DFT results

We ran r2SCAN+rVV10 on the etch step (*O)(*Si)(*SiF)SiF + HF(g) → (*O)(*Si)SiF2 + *SiHF (HF breaking the Si-Si dimer bond; O inserted in one of its back bonds) on Si(100)-(2×1), with one F on each dimer atom (1.18 nm² cell) and found that its difference in outward supercell dipole between the transition state and the starting surface (TS minus surface) is 0.11 e Å, its Hirshfeld charge on the reacting F atom at the transition state is -0.07 e, its Hirshfeld charge on the reacting H atom at the transition state is 0.10 e and its dipole change Δμ per cell along the outward surface normal (adsorbed-product state minus starting surface) is 0.09 e Å.